With r²SCAN, we obtain for the Sr-Pd-Zn compound Sr$_3$PdZn (space group P2$_1$/m, no. 11) a magnitude of C$_Q$(Zn) of 12.0 MHz and a highest-frequency Zn NQR line of 3.61 MHz.

With r²SCAN, we obtain for the sodium thorium molybdenum oxide Na$_4$ThMo$_4$O$_{16}$ (space group I4$_1$/a, no. 88) a magnitude of C$_Q$(Th) of 1395 MHz, a highest-frequency Th NQR line of 418 MHz, a principal EFG component V$_{zz}$ at the Mo site of 3.27 ×10²¹ V/m², a η$_Q$(Mo) of 0.71, a magnitude of C$_Q$(Mo) of 1.74 MHz and a highest-frequency Mo NQR line of 0.482 MHz.